formation of 2 NH₂* from N₂H₄* on Mo(110) at a precoverage of 1.1 C₆H₆ nm⁻², 1.75 nm² cell | harmonic transition-state theory on r²SCAN+rVV10//rev-vdW-DF2 (remark: the same calculation in rev-vdW-DF2 missed its lab check on clean surfaces' barriers; any barrier to entering the layer is left out) | log10 of the probability of reaction per impinging gas molecule at 300 °C, provided the layer does not block it 0.0
aminated monoclinic HfO₂(001) (bridging NH₂: 3.8 nm⁻², bridging OH: 3.8 nm⁻²), surface Hf atom (bonded to 6 O, and to F of the adsorbate; 1.6 Å below the adsorbate-free surface's top heavy atom) beside reacted F2 (split into F (on N) and F (on Hf)), coverage 0.95 per nm² | r²SCAN ΔSCF on r²SCAN+rVV10 geometries (remark: its lab check passed, but had no case like this; the surface is metastable, as it has a lower form; its calibration, in a metal, may not carry over; other products may be lower; less sure for a transition metal in a compound) | Hf 4f7/2 BE (vs. E_vac of the adsorbate-free surface, one-point calibration to experiment) 21.02 eV
SiH₄* on Ir(111) bearing 2.5 pre-adsorbed N,N′-dimethylacetamidinate (Me-amd) ligands per nm², 1.61 nm² cell, Me-amd: N,N'-dimethylacetamidinate | rev-vdW-DF2 (remark: a pose with a barely broken bond is lower; an adsorbed state may be short-lived; only a state on top of the layer, and a chemisorbed one may have been missed; it may split as it lands) | length of the longest Si-H bond within the adsorbed species 1.50 Å
C in Fd-3m, As on C's site next to Mg on C's site, charge 0, spin 1/2, about C3v symmetry, nucleus: As with 3 C at 1.83 to 1.84 Å and 1 Mg at 2.19 Å, part of the defect and with the most spin | DD-PBE0 on HSE06 geometries (remark: the isotropic part lacks core polarization) | isotropic hyperfine coupling to arsenic-75 2438 MHz | axial hyperfine interaction parameter b for ⁷⁵As (where A∥ = a + 2b) 103 MHz
added Ag atom in a-SiCN:H (H content 21 at.%), Fermi level at mid-gap | r²SCAN (remark: not checked against measurements; the glass is a bond-switching model; no lower charge was tried; the guest binds to a flaw of the glass in some cells) | thermodynamically stable charge state -1 e
amorphous In-Ga-Zn-O (In:Ga:Zn = 2:3:1), O atom (bonded to 1 In and 2 Ga; 2.96 Å from the defect) at an O vacancy with one H 2.1 Å away (charge -1; as H on metal; the missing O was bonded to 1 In and 2 Ga; the metals nearest to the vacant site are Ga at 1.6 Å, Ga at 1.6 Å, In at 2.3 Å, Ga at 3.5 Å and Ga at 3.8 Å) | r²SCAN (remark: not checked against measurements; a learned potential made the glass; metals trap two of the electrons, and in HSE06 such forms are almost never as stable as charge +1; without the cell's charged background, about 0.2 eV higher per unit of positive charge; with the core hole its sign may differ) | O 1s BE shift (initial state only) vs. mean O BE of the defect-free film -0.51 eV | defect-induced initial-state shift in the O 1s binding energy of the same atom 0.27 eV
amorphous In-Ga-Zn oxide (In:Ga:Zn = 2:1:1), Ga atom (bonded to 4 O; 3.89 Å from the defect) at an O vacancy with one H 3.7 Å away (charge -1; as H on metal; the missing O was bonded to 1 In, 1 Ga and 1 Zn; the metals nearest to the vacant site are In at 2.2 Å, In at 2.6 Å, Ga at 3.3 Å, Zn at 3.6 Å and Ga at 3.8 Å) | r²SCAN (remark: not checked against measurements; a learned potential made the glass; it may ionize in a larger cell; metals trap two of the electrons, and in HSE06 such forms are almost never as stable as charge +1; includes a lasting rearrangement of the glass; without the cell's charged background, about 0.2 eV higher per unit of positive charge; with the core hole its sign may differ) | Ga 1s BE shift (initial state only) vs. mean Ga BE of the defect-free film 0.33 eV | defect-induced initial-state shift in the Ga 1s binding energy of the same atom 0.08 eV
clean GaAs(110) surface, Cl atom (bonded to B; Cl-B 1.80 Å) of intact adsorbed BCl3, coverage 0.74 per nm² | r²SCAN ΔSCF on r²SCAN+rVV10 geometries (remark: not checked against measurements) | Cl 2p3/2 XPS chemical shift referenced to the Cl atom bonded to B in the free BCl₃ molecule -2.75 eV | initial-state contribution to the chlorine 2p3/2 chemical shift from chlorine bonded to boron in BCl₃ vapour -0.87 eV | screening contribution to the Cl 2p3/2 binding energy shift with respect to Cl bound to B in gaseous BCl₃ -1.88 eV
polar orthorhombic HfO₂ (space group 29) with cation-site Nd at 6.25% and compensating O vacancies on 1.56% of the O sublattice, clamped to the polar phase's (111) plane at 0% biaxial strain, in its own lowest orientation, one quasi-random Hf30Nd2O63 cell | LDA (remark: not checked against measurements) | energy relative to the polar o-phase (Pca2_1) film 0.0 meV per formula unit
single O atom inserted into amorphous Ti₄₇N₃₃O₂₀, in one cell, at the highest saddle of the easiest endless path, with nearby atoms Ti 2.02, Ti 2.02, Ti 2.28 Å away, without zero-point energy | PBEsol on rescaled r²SCAN geometries (remark: not checked against measurements; the glass itself settled at a site, which makes this unsure; a cell of the glass isn't fully settled; the settled glass's own saddles weren't calculated, which makes the barrier unsure; a most stable site has a host atom moved to another place, and a lower one may have been missed; one hop may have a higher saddle; exchange with the host's own atoms wasn't searched, and may be easier; for H in metallic glasses such barriers are mostly above the measured ones; a learned potential made the glass) | diffusion energy barrier 2.29 eV
bare Co(0001), O atom (in C11H10Co2O5; bonded to C; O-C 1.18 Å) of the adsorbed product of the step CCTBA → CO* + C11H10Co2O5* (CCTBA dissociates at its Co-C bond), coverage 1.19 per nm² | RPBE ΔSCF on r²SCAN+rVV10 geometries (remark: not checked against measurements; the product may have lower forms) | ΔE_B(O 1s) + Φ(adsorbate-free surface), relative to gaseous Co2(CO)6(HC≡CtBu), O bonded to C -3.36 eV
MgO in Fm-3m, Na–Na complex (Na_{Mg}–Na_{Mg}), charge 0, spin 1, about D2h symmetry, nucleus: O with 5 Mg at 2.04 to 2.12 Å and 1 Na at 2.19 Å, 3.15 Å from the atom with the most spin, mean of 4 alike | r²SCAN on HSE06 geometries (remark: HSE06, which gave the structure, may spread the hole too far) | ¹⁷O NQCC 0.73 MHz | local spin population from Voronoi analysis 0.061 electrons
reconstructed F-terminated amorphous SiO₂, one impact of a neutral 50 eV Ar atom, incident along the normal, on a line that passes 0.81 Å from F at the top and 1.47 Å from Si 1.3 Å below the top, slab at 0 K, depths below the host's highest atom, negative above it | r²SCAN molecular dynamics (remark: the total energy wasn't well conserved; one trajectory, not a mean; a learned potential made the glass) | lattice kinetic energy of the slab at time 24.6 fs 20.52 eV | lattice kinetic energy of the slab at time 31.2 fs 19.09 eV | lattice kinetic energy of the slab at time 67.4 fs 13.66 eV | lattice kinetic energy of the slab at time 187.8 fs 16.80 eV | lattice kinetic energy of the slab at time 421.1 fs 11.29 eV | lattice kinetic energy of the slab at time 670.5 fs 5.81 eV
ordered Hf₀.₅Zr₀.₅O₂ in Pc, substitutional Rh on the Hf site, polar orthorhombic phase, Hf and Zr in alternate (001) planes, charge +1, spin 1, about C1 symmetry, nucleus: Zr with 7 O at 2.06 to 2.28 Å, 3.64 Å from the atom with the most spin | HSE (remark: hardly checked against measurements for such a metal; the isotropic part is numerically unsure by about 3 MHz; the isotropic part lacks core polarization) | isotropic component of the ⁹¹Zr hyperfine tensor -4.87 MHz
clean Rh(111) surface, surface Rh atom (bonded to 9 Rh, and to W of the adsorbate; 0.2 Å above the adsorbate-free surface's top heavy atom) beside the adsorbed product of the step WF5* → WF4* + F* (earlier: WF6 dissociates at its bond to F), coverage 1.01 per nm² | PBEsol ΔSCF on r²SCAN+rVV10 geometries (remark: its lab check passed, but had no case like this; the product may have lower forms) | Rh 3d5/2 core-level binding energy relative to E_F (calibrated against one experimental peak) 307.74 eV | ΔE_B(Rh 3d5/2) relative to the substrate line 0.53 eV
low-density a-InGaZnO₄ (ρ = 5.24 g/cm³), In atom (bonded to 5 O; 3.57 Å from the defect) at an O vacancy with one H 2.4 Å away (charge -1; as H on metal; the missing O was bonded to 1 Ga and 2 Zn; the metals nearest to the vacant site are Zn at 1.5 Å, Ga at 1.6 Å, Zn at 1.6 Å, Zn at 3.5 Å and Ga at 3.6 Å) | r²SCAN (remark: such values missed their lab check, which had only other elements; a learned potential made the glass; metals trap two of the electrons, and in HSE06 such forms are almost never as stable as charge +1) | C_Q(¹¹⁵In) 212 MHz | EFG asymmetry parameter η 0.18
Cl-substituted 2H-WS₂ (P63/mmc, 1% of S replaced, N_Cl = 3.7×10²⁰ cm⁻³), bulk layered crystal, periodic array of neutral dopants, at the undoped r2SCAN+rVV10 lattice, site symmetry m, no spin-orbit coupling | r²SCAN on r²SCAN+rVV10 geometries (remark: not checked against measurements; another form is close in energy, and other methods may prefer it) | magnetic moment per dopant atom 1 Bohr magnetons | atom-resolved magnetic moment M(Cl) 0.08 Bohr magnetons | mag. moment on the atoms bonded to Cl 0.66 Bohr magnetons
(0001) surface of β-Si₃N₄ terminated by OH (6.0 nm⁻²) and NH (6.0 nm⁻²), etch step (*N)SiF3 + HF(g) + HF(g) → *NH + HF(g) + SiF4(g) (HF breaking the last Si-N back bond, with a second HF as the proton's relay; once the site has reacted with 2 HF), 1.50 nm² cell | HSE06-D3(BJ)//r²SCAN+rVV10 with a CCSD(T) cluster correction (remark: r2SCAN+rVV10 missed its lab check on barriers; the adsorbed state has already changed a bond; the surface is metastable, as it has a lower form) | intrinsic activation barrier (referenced to the adsorbed reactants) 1.78 eV
clean InP(110) surface, N atom (bonded to 2 C, and to In of the surface) of intact adsorbed pyridine, coverage 0.68 per nm² | HSE06 ΔSCF on r²SCAN+rVV10 geometries (remark: its lab check passed, but had no case like this; less sure, as electrons probably drifted into a level that the hole pulls down) | N 1s BE (vs. E_vac of the adsorbate-free surface, one-point calibration to experiment) 404.79 eV
4H-SiC, Be–S complex (Be_{Si}–S_{C}), 4H polytype, charge +1, spin 1/2, on the hexagonal site of Si and the quasi-cubic site of C, about C1 symmetry, nucleus: Si with 4 C at 1.87 to 1.89 Å, 1.87 Å from the atom with the most spin, the higher in isotropic coupling's size of 2 such | DD-PBE0 on HSE06 geometries (remark: the isotropic part lacks core polarization) | ²⁹Si isotropic hyperfine coupling constant 21.8 MHz | silicon-29 dipolar hyperfine coupling constant (A∥ − A_iso)/2 -0.78 MHz
a parallel bilayer of CdCl2 on HfSe2 in AbC BcA stacking, sites lettered from the bottom, anions in capitals, strained to a common lattice | HSE06-D3(BJ) on r²SCAN+rVV10 geometries (remark: not checked against measurements; sensitive to the layer spacing, which this method didn't relax) | energy difference ΔE from the AbC AbC configuration 11.76 meV per unit cell
amorphous HfO₂ on an amorphous InGa₃Zn₂O₈ substrate, In atom (bonded to 6 O at 2.03 to 2.39 Å; 0.9 Å from the defect's centre; 2.3 Å into the amorphous InGa3Zn2O8 from the interface) at a Ga vacancy with added H (charge +1; spin moment 1 μB; 1.4 Å into the amorphous InGa3Zn2O8 from the interface) in a stack | HSE06 ΔSCF (remark: atoms' shifts narrowly missed their lab check; one small model of the interface; the mean of any spin-split line; includes a wider rearrangement of the stack; atoms move off their sites; the passivant doesn't stay bonded at the defect) | In 3d chemical shift relative to the same atom in the absence of the defect 0.12 eV
aqueous reaction NH2OH + H16Si10 (SMILES [SiH2]1[SiH]2[SiH2][SiH]3[SiH2][SiH]1[SiH2][SiH]([SiH2]2)[SiH2]3) → H19NOSi10 (SMILES NO[SiH2][SiH]1[SiH2][SiH]2[SiH2][SiH2][SiH2][SiH]([SiH2]1)[SiH2]2), undissociated molecules at 1 mol/L in pure water, no explicit solvent | PBE0-D3(BJ)/SMD//B3LYP-D4 (remark: checked against only a few measurements) | reaction free energy at 25 °C -1.3 kJ/mol
AlEt3 adsorbed on Si0.5Ge0.5(100)-(2×1), with one Cl on each dimer atom, coverage 0.82 per nm², intact | HSE06-D3//r²SCAN+rVV10 (remark: not checked against measurements; one random arrangement of the alloy; counts from the monomer, though the vapour can be largely dimers; at best metastable, as a reacted form is lower in r2SCAN+rVV10) | adsorption energy, defined as E(adsorbate/surface) − E(surface) − E(free adsorbate) -0.65 eV